Calculated properties

ZrTiNiSi<sub>3</sub>(010) slab [Amm2, no. 38], d<sub>slab</sub> = 3.7 Å; r2SCAN; density of states within about 0.2 eV of the Fermi level 0.915 states/eV per atom
TiVO4 [Pc], (010) surface, 4.6 Å film; PBE; magnetic moment 0.17 μB/atom
Sn<sub>3</sub>SSe<sub>5</sub> [Cm, no. 8], 2D sheet, 4 layers thick; HSE06 (remark: doubtful); ionization potential 6.39 eV
niobium (Nb), (110) face, d<sub>slab</sub> = 9.3 Å; PBEsol; calculated band gap 0.00 eV [experiment: bulk Nb (Im-3m): band gap 0 eV (a metal, no gap)]
InVP2I2 [P-6m2, no. 187], selenium on the iodine site, 1 of 8 replaced; LDA; substitution energy 0.68 eV
Si<sub>6</sub>GeC<sub>3</sub>Sn<sub>2</sub> [P1, no. 1]; PBEsol; density 4.122 g/cm³; mean distance to the nearest neighbour 1.932 Å; lattice constant a 6.193 Å; lattice constant b 6.251 Å; lattice constant c 6.396 Å; mean distance from Ge to its 4 nearest neighbours 2.389 Å
Pt [Fm-3m], neutral N interstitial, 27-atom cell, from the pure elements; PBEsol; formation energy 2.32 eV
quartz-type germania(0001) slab, d<sub>slab</sub> = 7.6 Å; PBEsol; surface energy 0.85 J/m2
β-cristobalite silica [I-42d, no. 122]; HSE06@PBE; calculated widest gap near the Fermi level 7.727 eV; calculated gap between filled and empty levels 7.727 eV [experiment: SiO2 (phase not stated): band gap 9.0 eV (300 K)]
AlInGa2O6 [R3], neutral O vacancy (site 1 of 2), 40-atom cell, from the pure elements; LDA (remark: doubtful: it includes the strain energy of another functional's geometry); formation energy 4.53 eV
HfPtSe<sub>4</sub> [P-3m1, no. 164], bromine-on-selenium substitution (BrSe) (next to 3 Pt), on 1 of 16 sublattice sites; rev-vdW-DF2; substitution energy 0.42 eV
B<sub>2</sub>CTe [R3m, no. 160], 2D sheet, 2 layers thick; optB86b-vdW (remark: doubtful); work function 4.46 eV
TlInTe<sub>5</sub> [I-4, no. 82], neutral tellurium vacancy (VTe) (4-fold site), supercell of 28 atoms; PBEsol (remark: doubtful: the moment doesn't fit the electron count, so bands are partly filled on this k-mesh); calculated gap between filled and empty levels 0.000 eV; calculated widest gap near the Fermi level 0.217 eV
sodium bismuth sulfide (NaBiS<sub>2</sub>) [R-3m, no. 166], (11-20) face, d<sub>slab</sub> = 6.0 Å; PBEsol; ionization potential 4.50 eV
AgCuZn [Imma]; PBEsol; density of states within about 0.4 eV of the Fermi level 0.338 states/eV per atom
PdAu<sub>2</sub>Ag [P2/m, no. 10]; PBEsol; density of states within about 0.4 eV of the Fermi level 0.342 states/eV per atom; shear modulus (Hill average) 38.26 GPa; Young's modulus (Hill average) 106.7 GPa
2H-SiGe, neutral silicon vacancy (VSi), in the germanium-rich limit, using a cell of 36 atoms; LDA (remark: doubtful: it includes the strain energy of another functional's geometry); formation energy 2.84 eV
rutile magnesium fluoride, neutral fluorine self-interstitial (F<sub>i</sub>), -2.4% biaxial strain in the (001) plane, 24-atom supercell; PBE+D3; calculated widest gap near the Fermi level 5.912 eV; calculated gap between filled and empty levels 1.249 eV [experiment: undoped MgF2 (P42/mnm): band gap 12.0 eV]
titanium nitride (TiN), (110) face, d<sub>slab</sub> = 10.3 Å; WC; density of states within about 0.2 eV of the Fermi level 0.428 states/eV per atom
Sn2S2SeTe [P3m1], P substituting for S (site 3 of 4), 1 in 12; PBE+D3(BJ); density of states within about 0.4 eV of the Fermi level 0.259 states/eV per atom
RhSb2Se8 [P-1]; PBE (remark: doubtful: the cell and its end members may not have kept one structure); energy of mixing from Rh3Se8 and Sb3Se8 in the R-3 structure 23.97 meV/atom
Mo<sub>2</sub>CSi(100) slab [Pmn2<sub>1</sub>, no. 31], d<sub>slab</sub> = 4.5 Å; PBEsol; density of states within about 0.2 eV of the Fermi level 0.677 states/eV per atom
Zr<sub>2</sub>TiN<sub>3</sub> [P-3m1, no. 164], molybdenum-on-titanium substitution (MoTi), on 1 of 4 sublattice sites; PW91; density of states within about 0.4 eV of the Fermi level 0.351 states/eV per atom
lanthanum cuprate (La<sub>2</sub>CuO<sub>4</sub>) [Fmmm, no. 69]; revTPSS; density of states within about 0.4 eV of the Fermi level 0.152 states/eV per atom